- Ti3WAl2 (P-3m1): DFT (r2SCAN) incompressibility 152 GPa
- orthorhombic YBiAl2O6 (Pmn21): DFT (r2SCAN) incompressibility 200 GPa
- tetragonal ordered Na0.8Li0.2F (I4/m): r²SCAN+rVV10 incompressibility 60 GPa
- hexagonal MnPdGe (P-62m): DFT (r2SCAN) incompressibility 114 GPa